Simulation summary

Ga$_3$AlSb$_3$As [Pm, No. 6] / r²SCAN / formation energy per atom: -0.26 eV/atom
MgZn4SSe4 [I-4m2], -2% uniaxial strain along [001] / r²SCAN (remark: without LO-TO splitting) / ω$_{max}$(Γ): 346 1/cm
ZnPdAu$_6$ [I4/mmm, No. 139], lattice parameters set to CdPdAu$_6$ values / SCAN (remark: doubtful) / D(E) averaged from about 0.2 eV below to about 0.2 eV above E$_F$: 0.320 states/eV per atom
Cs2SnBrCl3I2 [Fmm2] / r²SCAN (remark: doubtful) / hole effective mass (harmonic mean over directions): 1.029 m_0